Computed values

compound	symmetry	case	method	remark	result
MgScHfFe	P4mm	-	WC	-	DOS near E_F (about ±0.2 eV) 0.764 states/eV per atom; Fermi-surface average of v_F 3.337 10⁵ m/s
Sr₂MgAu	P4/mmm	-	GGA-PBEsol	-	DOS near E_F (about ±0.2 eV) 0.774 states/eV per atom; polycrystalline shear modulus in the Voigt-Reuss-Hill approximation 15.85 GPa; VRH Young's modulus 40.18 GPa; c11 55.21 GPa; c12 18.16 GPa; c13 21.67 GPa
Al₂C(11-20) surface	P-3m1	7.7 Å film	GGA-PBEsol	-	DOS near E_F (about ±0.2 eV) 0.185 states/eV per atom
Y₃PtGa₃Sn₂(10-10) surface	P-62m	12.5 Å film	GGA-PBEsol	doubtful	DOS near E_F (about ±0.2 eV) 0.382 states/eV per atom
LaZrAs(001) surface	P4/nmm	8.2 Å film	HSE06 hybrid DFT	-	DOS near E_F (about ±0.2 eV) 0.898 states/eV per atom
MgSc₂Hf(110) surface	P4/mmm	4.5 Å film	MGGAC	-	DOS near E_F (about ±0.2 eV) 0.980 states/eV per atom
HfZrNb₂Sn₂	I4mm	-	SOGGA	-	DOS near E_F (about ±0.2 eV) 0.553 states/eV per atom
Co₂PdAl₃(110) surface	P4/mmm	5.9 Å film	r²SCAN+rVV10	-	DOS near E_F (about ±0.2 eV) 0.426 states/eV per atom; spin polarisation of the electronic states near the Fermi level 5.88 %; largest on-site spin moment 1.145 μB
SrCo2Ga5	Immm	(100) surface, 4.0 Å film	r²SCAN+rVV10	-	DOS near E_F (about ±0.2 eV) 0.490 states/eV per atom
Y₃ZnGa₂	P4/mmm	-	HSE12s	doubtful	DOS near E_F (about ±0.2 eV) 0.415 states/eV per atom
LuLaO2	R-3m	(11-20) surface, 10.1 Å film	SG4	-	DOS near E_F (about ±0.2 eV) 0.461 states/eV per atom
CoCu₂	I4/mmm	-	GGA-PBEsol	-	DOS near E_F (about ±0.2 eV) 0.851 states/eV per atom; Fermi-surface average of v_F 3.423 10⁵ m/s; spin polarisation of the electronic states near the Fermi level -59.87 %; largest on-site spin moment 1.571 μB
Sr₃Ca₅(11-20) surface	R-3m	10.0 Å film	GGA-PBEsol	doubtful	DOS near E_F (about ±0.2 eV) 1.598 states/eV per atom
MnN	I4/m	-	DFT-LDA	-	DOS near E_F (about ±0.2 eV) 0.713 states/eV per atom
Al₄N₃P	P3m1	-	optB88-vdW	-	DOS near E_F (about ±0.2 eV) 0.043 states/eV per atom
La5RuSn2	Pbam	(010) surface, 18.7 Å film	HSE06 hybrid DFT	-	DOS near E_F (about ±0.2 eV) 0.761 states/eV per atom
Ru₅Ni₃	P3m1	-	GGA-PBEsol	-	DOS near E_F (about ±0.2 eV) 1.216 states/eV per atom; polycrystalline shear modulus in the Voigt-Reuss-Hill approximation 133.1 GPa; VRH Young's modulus 346.2 GPa; c11 498.0 GPa; c12 204.5 GPa; c13 174.4 GPa
Mo2RhNi	I4/mmm	(100) surface, 7.5 Å film	rMS-RPBEl	-	DOS near E_F (about ±0.2 eV) 0.904 states/eV per atom
Y4BiTe3	I4/mmm	(100) surface, 15.3 Å film	r²SCAN+SOC	-	DOS near E_F (about ±0.2 eV) 0.454 states/eV per atom
La₅IrGa₂(010) surface	Pbam	6.0 Å film	r²SCAN+SOC	-	DOS near E_F (about ±0.2 eV) 0.965 states/eV per atom
Co₃Ga₂Ge₂(100) surface	Immm	3.9 Å film	HSE06 hybrid DFT	-	DOS near E_F (about ±0.2 eV) 0.399 states/eV per atom
LaAuZnAs₂	P3m1	-	r2SCAN meta-GGA	-	DOS near E_F (about ±0.2 eV) 0.046 states/eV per atom
Cu₂ZrTe₃(001) surface	C2/m	21.4 Å film	GGA-PBEsol	-	DOS near E_F (about ±0.2 eV) 0.102 states/eV per atom
Sc₂ZrZn	P4/mmm	-	HSE06 hybrid DFT	-	DOS near E_F (about ±0.2 eV) 0.781 states/eV per atom